Simulation summary

ordered In0.8Ga0.2As0.2P0.8 in No. 44 / HISS+SOC / computed band gap Eg 1.53 eV
KTlSr2Br6 in R3 / PET-MAD-S 1.6 (machine-learned potential) / G_VRH 5.98 GPa / Young's modulus E in the Hill approximation 16.23 GPa / elastic tensor component C11 29.45 GPa / elastic tensor component C12 18.18 GPa / elastic tensor component C13 15.39 GPa / elastic tensor component C33 19.56 GPa
CsCl-type potassium hydride, (001)-plane biaxial strain: -1.2% / PBE0 / strain energy 0.944 meV per atom / mean in-plane stress σ∥ (positive = tensile) -0.665 GPa
Ga4Al2N3P3 in C222 / MACE-MPA-0 (machine-learned potential) / G_VRH 41.81 GPa / Young's modulus E in the Hill approximation 109.1 GPa / Hill-averaged Poisson ratio 0.305 / Vickers hardness HV from an empirical formula 6.314 GPa / longitudinal sound speed in the polycrystalline material 5.992 km/s / shear sound speed (polycrystalline) 3.174 km/s
Ni2CuMgC in No. 123 / PBEsol / ρ_calc 6.525 g/cm3 / nearest-neighbor distance averaged over all atoms 2.055 Å / a-axis length 3.776 Å / c lattice constant 3.877 Å / mean Cu-site bond distance (CN = 2) 1.938 Å
Rh2As in No. 225 / LDA / density of electronic states g(E) within roughly 0.2 eV on either side of the Fermi level 0.344 states/eV per atom / average vF 8.085 10⁵ m/s
Hf2ZrS2Se4 in No. 5 / HSE06 (remark: doubtful: it includes the strain energy of another functional's geometry) / E_form -1.61 eV atom⁻¹
Zr5MoN6 in P-6m2 / HSE06 (remark: doubtful: it includes the strain energy of another functional's geometry) / E_form -1.46 eV atom⁻¹
ZrKSbO5 in No. 15 / r²SCAN / minimum optical phonon frequency ω_min at the Γ point (imaginary modes negative) 61.71 cm^-1 / average high-frequency dielectric constant 3.543 / n∞ (orientational average) 1.882
Zr2CN in No. 58 / LDA (VWN) / computed band gap Eg 0.00 eV
SnCaNa2Br6 in No. 146 / PBEsol (remark: doubtful) / average electron effective mass 1.19 m₀
Zn2Pt4ScYSr2 in No. 21 / OFR2 (remark: doubtful: it includes the strain energy of another functional's geometry) / E_form -0.88 eV atom⁻¹